YLuF2Cl4 in C2; r²SCAN-L; alloy formation enthalpy from the C2/c parent compounds LuFCl2 and YFCl2: 0.390 meV/atom